DFT results

[r2SCAN] zinc-blende GaAs (F-43m), N on As's site next to Sn on Ga's site, charge 0, C3v symmetry, local vibrational mode: the 2nd highest of 2 (remark: less sure, as it changed much with one k-point; may lie within the host's longitudinal optical band): harmonic frequency ω = 297 1/cm, harmonic frequency ω with nitrogen-15 substituted for the defect's nitrogen-14 atom = 291 1/cm
[rev-vdW-DF2] CH3CH(CH3)OH* → CH3CH(CH2)OH* + H*, Rh(111), 2.5 Me-amd nm⁻² precoverage, 1.57 nm² cell, Me-amd: N,N'-dimethylacetamidinate (remark: this method missed its lab check on clean surfaces' barriers; it binds differently on the clean surface; the clean surface's cell may differ in width): transition-state energy relative to that on the clean surface, both referenced to the gas phase = 0.11 eV
[RPBE on r2SCAN+rVV10 geometries] MFM capacitor at 0 V (ferroelectric: Pca21 Hf0.5Zr0.5O2 (111), both electrodes: Rh (111)), 6 cation planes thick, ordered alloy, fcc Rh strained to fit the film, abrupt single-domain model, polarization counted from cubic fluorite, with 1/2 O removed and 1/2 F added for each outermost cation at its top interface, at the bottom electrode (remark: the same calculation in r2SCAN+rVV10 missed its lab check; includes any change in the interface's bonding): switching-induced shift of the electron injection barrier (P away from minus toward the electrode) = -0.13 eV
[r2SCAN+rVV10] diamond(100)-2×1, clean, symmetric-dimer model, Cl atom (bonded to Mo, and to C of the surface) of intact adsorbed MoO2Cl2, surface concentration Γ = 0.99 nm⁻² (remark: partly dissociated, with a bond stretched by over 18%): length of the Cl–Mo bond = 2.82 Å, Cl–C bond length to the surface = 1.79 Å, height h above the top non-H atom of the adsorbate-free slab = 1.7 Å
[HSE06] 4H-SiC, nearest-neighbor Mg(Si)–Al(Si) pair, 4H polytype, charge 0, spin 3/2, on the hexagonal site of Si and the quasi-cubic site of Si, about Cs symmetry, nucleus: C with 3 Si at 1.86 to 1.87 Å and 1 Mg at 2.12 Å, 3.53 Å from the atom with the most spin: A_iso(¹³C) = 13.3 MHz, dipolar part of the ¹³C hyperfine interaction, (A∥ − A_iso)/2 = 15.1 MHz, N↑ − N↓ in the atom's Voronoi cell = 0.487 electrons, integrated s spin density inside the atomic PAW sphere = 0.015 electrons, integrated p spin density inside the atomic PAW sphere = 0.267 electrons
[PBEsol on HSE06 geometries] wurtzite GaN (P63mc), Sc on Ga's site next to Zn on Ga's site, charge 0, spin 1/2, about Cs symmetry, nucleus: Ga with 4 N at 1.93 to 1.96 Å, 1.95 Å from the atom with the most spin: e²qQ/h for ⁶⁹Ga = 10.6 MHz, N↑ − N↓ in the atom's Voronoi cell = -0.001 electrons
[PBEsol] W (Im-3m), S on W's site at the 1/2⟨111⟩ edge dislocation, Burgers vector 1/2⟨111⟩, line along ⟨112⟩, glide plane (110), one defect per 7.7 Å of line: distance r from the core center, most stable site = 0.6 Å
[HSE06+D3(BJ)] oxygen vacancy near the interface between amorphous Al2O3 and SnO(001), a-Al2O3 side, 6.1 Å from interface 2, site with 3 Al nearest neighbors (remark: one site in one model; one charge is only metastable; not converged with the cell's size; this method missed its lab check; includes rebonding): configuration coordinate displacement ΔQ for the +1/0 transition = 6.4 amu^½ Å